First-principles data

formula  symmetry  case  theory  remark  result
reaction of adsorbed hfac with adsorbed O to give CF3C(O)CC(CF3)O* and OH* on Ir(100)  -  hfac: hexafluoroacetylacetonate  rev-vdW-DF2  not checked against measurements  reaction energy at infinite separation of the adsorbed species -0.19 eV
Ga at the coincidence-site interface formed by Ru(0001) and low (α) quartz SiO2(0001) with O termination  -  solute on the most compressed Ru site, one per 0.82 nm², 13:4 cell match, 13.9° rotation, SiO2 strain -0.9% and -0.9%  DFT-r2SCAN  not checked against measurements; an idealized interface, with no sites tried inside the SiO2  E_seg relative to a substitutional site in bulk Ru (negative if bound) -0.82 eV
orthorhombic Hf0.5Zr0.5O2(100) on amorphous SiO2  -  Hf atom (bonded to 5 O at 1.97 to 2.24 Å and 1 N at 2.16 Å; bonded to the added N; 1.5 Å into the orthorhombic Hf0.5Zr0.5O2 from the interface) at an O vacancy with added N (charge +3; spin moment 2 μB; 0.1 Å into the orthorhombic Hf0.5Zr0.5O2 from the interface) in a stack  DFT-HSE06  one small model of the interface; the alloy is an ordered stand-in; includes a wider rearrangement of the stack; atoms move off their sites  Hf IAO charge (ground state) 1.50 e
α-cristobalite SiO2(101) with 4.9 single silanols per nm²  -  band of the Hf-O stretch of OH bonded to Hf (mixed with the bend of OH bonded to Hf; the higher in wavenumber of 2 such; one mode per cell) at the reacting site before the step Hf-O-H* + ZrCl4 → Hf-O-ZrCl3* + HCl (earlier: HfCl4 binds at O-H and loses Cl as HCl, then H2O replaces the grafted group's Cl with OH, releasing HCl (three times)), 1.6 nm² cell  r2SCAN+rVV10  not checked against measurements; less sure, as it couples to atoms that were held  infrared band strength per cell for out-of-plane polarisation 0.7 km/mol
amorphous In-Ga mixed oxide with a molar In-to-Ga ratio of 2:1  -  O atom (bonded to 3 In; 2.76 Å from the defect) at interstitial H (charge -1; as H on metal; nearest metals In at 1.7 Å, In at 2.7 Å, In at 2.9 Å, In at 3.3 Å and In at 3.4 Å)  HSE06 on r2SCAN geometries  such values missed their lab check; a learned potential made the glass; usually not the lowest form at this charge; includes a lasting rearrangement of the glass  C_Q(¹⁷O) 4.67 MHz
Ru(0001), with a quarter layer of O in hcp hollows (2×2)  -  band of the C-H stretch of CH3 bonded to N (the 2nd highest in wavenumber of 3 such; one mode per cell) at the reacting site after the step Ti(NMe2)4 → Ti(NMe2)3* + NMe2*, 1.0 nm² supercell  DFT-PBEsol  such values missed their lab check in r2SCAN+rVV10; the product may have lower forms  ω_harm 2582 cm^-1
corundum-type gallium oxide  -  S_O, charge q = 0, n_def = 1×10²⁰ cm⁻³  HSE06 (partly with r2SCAN force constants) + T-matrix and Boltzmann transport  the same calculation in r2SCAN missed its lab check  lattice thermal conductivity perpendicular to the c axis at 300 K 12.7 W/(m K); lattice contribution to the thermal conductivity in the c direction at 300 K 14.1 W/(m K)
aluminum nitride (AlN)  -  nearest-neighbor Mg_Al–Ge_Al pair, energetically preferred configuration in each charge state  DFT-HSE06  the pair may not be bound; not checked against measurements  lowest principal value of the elastic dipole tensor for q = -2, E_F = E_VBM (positive = expansive) 13.2 eV; intermediate principal value of the elastic dipole tensor (positive = expansive) for charge state -2, Fermi level at the VBM 22.5 eV; P_1 in the -2 charge state for E_F = E_v (elastic dipole principal values ordered P_1 ≥ P_2 ≥ P_3, positive for dilatation of the crystal) 23.1 eV
HF-induced splitting of the Si–N bond in a water-solvated silicon nitride cluster (Si(NHSiH3)2(NH2)-NHSiH3)  -  3 additional explicit water molecules, 1 M etchant, associative mechanism  ωB97M-V/SMD//B3LYP-D4  this method missed its lab check  E_el(INT2, adduct) − E_el(separated reactants) -50.0 kJ mol⁻¹; electronic energy of the third saddle point (H transfer) relative to the separated-reactant limit -37.9 kJ mol⁻¹
hafnium (Hf)  P63/mmc  vacancy-mediated migration of iron, occupying the Hf lattice site, associated with a missing Hf atom  PBEsol on r2SCAN geometries  the same calculation in r2SCAN missed its lab check on differences between solutes  diffusion activation energy at the equilibrium vacancy concentration 3.00 eV; E_a for diffusion at constant c_v 0.65 eV
Al(CH3)3* on Al/Co-terminated CoAl(110) precovered with 6.6 CH3/nm²  -  0.91 nm² surface supercell  rev-vdW-DF2  -  d_max(Al-C) within the adsorbate 1.98 Å
polar orthorhombic (Pca21) ZrO2 with uncompensated vacancies on 1.56% of the O sites  -  clamped to the polar phase's (001) plane at 0% biaxial strain, in its own lowest orientation, Zr32O63 cell  DFT-PBEsol  not checked against measurements  energy difference from the polar Pca2_1 film, E − E_film(Pca2_1) 0.0 meV per formula unit
monoclinic hafnium oxide  -  nearest-neighbor Ta_Hf–Lu_Hf pair, energetically preferred configuration in each charge state  DFT-HSE06  its two charges lie on unlike sites or axes; not checked against measurements  trap level E_t − E_v (0/1-) 4.79 eV; linear pressure coefficient of ε(0/-1) − E_VBM 13 meV/GPa; pressure coefficient of the energy separation from the (0/-1) level up to the CBM -13 meV/GPa
amorphous In-Ga oxide (In:Ga = 1:2)  -  Ga atom (bonded to 4 O at 1.76 to 1.92 Å), defect-free, quenched sample 7  HSE06 on r2SCAN geometries  such values missed their lab check; a learned potential made the glass; the sign means little, as η is near 1  ⁷¹Ga quadrupole coupling constant (C_Q) 19.9 MHz
gas-phase reaction HfBr(OMe)3 → Hf(OMe)3 + Br  -  -  a collision-limit estimate on r2SCAN-D4//PBE0-D3(BJ)  not checked against measurements  upper limit of log10 k∞ (k∞ in s⁻¹) at 200 °C -31.9; upper limit of log10 k∞ (k∞ in s⁻¹) at 300 °C -23.2; upper limit of log10 k∞ (k∞ in s⁻¹) at 400 °C -17.1
gas-phase dissociative electron attachment e⁻ + SiBr(NMe2)2 → Si(NMe2)2 + Br⁻  -  -  CCSD(T)//ωB97X-D3(BJ)  not checked against measurements  thermochemical onset at 0 K -1.11 eV
hydroxylated monoclinic ZrO2(-111), with 4.5 bridging OH per nm²  -  surface O atom (bonded to 3 Zr, and to Ta of the adsorbate; 0.9 Å below the adsorbate-free surface's top heavy atom) beside the adsorbed product of the step O-H* + Ta(NtBu)(NEt2)3 → O-Ta(NtBu)(NEt2)2* + HNEt2, coverage 0.75 per nm²  r2SCAN on r2SCAN+rVV10 geometries  the product may have lower forms  net Bader charge of the oxygen atom in the ground state -1.36 e; QTAIM charge of O in the presence of the core hole, including the hole's charge -0.85 e
amorphous Ga-Zn oxide (Ga:Zn = 1:2)  -  O atom (bonded to 4 Zn; 2.98 Å from the defect) at an O vacancy holding one H (charge -1; as H on metal; the missing O was bonded to 1 Ga and 3 Zn; nearest metals Zn at 1.3 Å, Ga at 1.7 Å, Zn at 2.0 Å, Zn at 2.1 Å and Zn at 3.2 Å)  HSE06 on r2SCAN geometries  such values missed their lab check; a learned potential made the glass; it may ionize in a larger cell; metals trap two of the electrons, and in HSE06 such forms are almost never as stable as charge +1  C_Q(¹⁷O) 2.26 MHz
the gas-phase dissociative ionization e⁻ + YCl2(NEt2) → YCl2 + NEt2⁺ (rearranged) + 2 e⁻  -  -  r2SCAN-D4//ωB97X-D3(BJ)  not checked against measurements  thermochemical onset at 0 K 8.88 eV
tantalum disilicide (TaSi2)  P6222  P bound to the Ta vacancy  PBEsol on rescaled r2SCAN geometries  not checked against measurements  log₁₀(N_vac/N_host) for a trapped P fraction of 0.5 at T = 100 °C -44.7; log₁₀(N_vac/N_host) for a trapped P fraction of 0.5 at T = 400 °C -25.4; log₁₀(N_vac/N_host) for a trapped P fraction of 0.5 at T = 800 °C -16.5
dimolybdenum carbide (Mo2C)  Pbcn  ζ-Fe2N type, a < c < b, (010)[100] shear, other stresses relaxed  DFT-PBEsol  past the first instability in r2SCAN  true shear stress at a shear strain of 17.5% 26.6 GPa; true shear stress at a shear strain of 21% 28.4 GPa; true shear stress at a shear strain of 24.5% 29.2 GPa; true shear stress at a shear strain of 28% 28.5 GPa; true shear stress at a shear strain of 31.5% 22.6 GPa
loss of the cyclic CCHCHCHCH ligand from adsorbed Rh(cyclo-CCHCHCHCH) to the Rh(111) surface, leaving Rh*  -  -  harmonic transition-state theory on r2SCAN+rVV10//rev-vdW-DF2  the same calculation in rev-vdW-DF2 missed its lab check on barriers; an adsorbate's ring lies on the surface, and has nearly left its metal; the slab's lower magnetic state isn't used  log10(k_1/s⁻¹), forward step, T = 200 °C 2.2; log10(k_1/s⁻¹), forward step, T = 300 °C 4.0; log10(k_1/s⁻¹), forward step, T = 400 °C 5.3
Nb_1 on Cu(110)  -  -  r2SCAN+rVV10  the adatom is metastable, as it's lower once it enters or rearranges the surface; functionals disagree on its spin  shortest adatom–Cu bond length at the global-minimum site 2.52 Å; vertical distance above the outermost atom of the clean surface, at the minimum-energy site 1.28 Å; Bader partial charge at the energetically preferred site 0.75 e; magnitude of the adatom's Hirshfeld magnetic moment (spin only) at the lowest-energy site 2.04 μB
4H-silicon carbide  -  carbon-site vacancy paired with vanadium incorporated on the silicon sublattice, 4H polytype, charge +1, spin 1, on the hexagonal site of C and the hexagonal site of Si, about C3v symmetry, nucleus: Si with 3 C at 1.86 Å, 2.95 Å from the atom with the most spin, mean of 3 alike  PBEsol on HSE06 geometries  -  local spin population from Voronoi analysis 0.070 electrons
Ti_1 on Zr(0001)  -  -  transition-state theory on r2SCAN+rVV10 with PBEsol's prefactor  this method missed its lab check on barriers; the slab's magnetism may be an artefact; only a scale, as the barrier is under 3 kT  single-path hopping rate in the most favourable direction at 25 °C 2.6e+11 s⁻¹; single-path hopping rate in the most favourable direction at 100 °C 3.7e+11 s⁻¹; single-path hopping rate in the most favourable direction at 250 °C 5.6e+11 s⁻¹; single-path hopping rate in the most favourable direction at 400 °C 7e+11 s⁻¹
gaseous CoMe  -  name: methylcobalt  binary-encounter-Bethe (BEB) theory on G0W0 levels//ωB97X-D3(BJ)  not checked against measurements  total electron impact ionisation cross-section at 8 eV 0.0602 Å²; total electron impact ionisation cross-section at 10 eV 0.392 Å²; total electron impact ionisation cross-section at 12 eV 0.937 Å²; total electron impact ionisation cross-section at 15 eV 1.91 Å²; total electron impact ionisation cross-section at 20 eV 3.51 Å²; total electron impact ionisation cross-section at 30 eV 5.67 Å²
subsurface interstitial O under the Pd(111) surface  -  the most weakly bound atom of an adsorbed layer of 10.1 O atoms/nm² (6 per cell), with the others left on the surface, most stable site 2.15 to 4.3 Å deep  BEEF-vdW on rescaled rev-vdW-DF2 geometries  the same calculation in rev-vdW-DF2 missed its lab check on pure metals  E − E(O on surface) 0.52 eV
amorphous HfO2 on an amorphous SiO2 substrate  -  Hf atom (bonded to 6 O at 1.94 to 2.23 Å; 4.2 Å from the defect's centre; 1.1 Å into the amorphous HfO2 from the interface) at interstitial O (charge -2; 1.4 Å into the amorphous SiO2 from the interface) in a stack  HSE06 ΔSCF  atoms' shifts narrowly missed their lab check; one small model of the interface; includes a wider rearrangement of the stack; a lower structure may be missing; the frozen core made Hf's shifts 21% too large in test molecules  Hf 4f chemical shift from the average binding energy in the bulk-like region of the amorphous HfO2 in the absence of the defect -0.61 eV
Si2CN4  Aea2  Ti on C's site  DFT-HSE06  a charge may not be stable; a further charge may be stable; the carriers may be the host's own; this method missed its lab check  upper limit of the stable charge-state range 2 e; lowest stable defect charge state -4 e
the aqueous cleavage of the W-N bond of WO2(OH)-NHWO2OH (a cluster model of the oxidised surface of a nitride of W) by H3PO4  -  3 further explicit waters, etchant at 1 mol/L, a path on which the metal first binds the new group  LC-ωPBE-D3(BJ)/SMD//B3LYP-D4  this method missed its lab check; the change with temperature is unreliable; the vibrations don't confirm a saddle; the metal has fewer neighbors than in many solids, so may react far more easily than its film; the metal may hold too few waters; ωB97M-V's barriers on metals are below measured ones; forms with a further bridge, which can be much lower, were left out  decadic logarithm of the Eyring–Polanyi rate per bond in s⁻¹ at 80 °C with etchant at 1 mol dm⁻³ 7.9; decadic logarithm of the Eyring–Polanyi rate per bond in s⁻¹ at 160 °C with etchant at 1 mol dm⁻³ 9.0
SiH2Cl adsorbed on Si-terminated Mo3Si(110) precovered with 3.7 PF3 per nm²  -  1.35 nm² cell  r2SCAN+rVV10//rev-vdW-DF2  the same calculation in rev-vdW-DF2 missed its lab check on clean surfaces  formation energy referenced to gas-phase SiH4, HCl and H2 -1.70 eV; change in adsorption energy relative to the clean surface (positive = weaker binding) 0.32 eV
hydroxyl-terminated alpha-Al2O3(0001) with 5.1 terminal and 5.1 bridging OH groups per square nanometer  -  C atom (in C9H17N2Zr; bonded to H, 2 C and Zr; one of 5 alike) of the adsorbed product of the step O-H* + ZrCp(NMe2)3 → O-Zr(C5H5)(NMe2)2* + HNMe2, adsorbed at an areal density of 0.73/nm²  r2SCAN ΔSCF on r2SCAN+rVV10 geometries  its lab check passed, but had no case like this; the product may have lower forms  C 1s core ionization energy (relative to the vacuum level of the surface with no adsorbate, calibrated using one experimental peak) 290.60 eV